| crystal | symmetry | system | method | atomic volume [Å³ per atom] |
|---|---|---|---|---|
| RhAs2 | P21/c | - | r2SCAN | 17.5 |
| ordered AlAs0.2Sb0.8 | R3m | at 0.5 GPa | PBEsol | 27.8 |
| GaAl3N3As | Cm | at 2 GPa | LDA | 12.8 |
| Ag5H4F | C2/m | - | r2SCAN | 11.7 |